Computed values

O vacancy with added 2 H near the interface of amorphous HfO2 on monolayer WSe2, 2.0 Å into the a-HfO2 from interface 1; HSE06+D3(BJ) (remark: one site in one model; this method missed its lab check); transition level above valence band of monolayer WSe2 (+2/0): 1.12 eV